Calculated properties

## the reaction SiHF* → SiH* + F* on Mo(110)
rev-vdW-DF2 results
remark: this method missed its lab check
activation energy from the adsorbed reactant: 0.92 eV

## CCHCCHCHCC* → CCHCHCCHC* + C* on Ru(0001)
rev-vdW-DF2 results
remark: this method missed its lab check
activation energy from the adsorbed reactant: 1.12 eV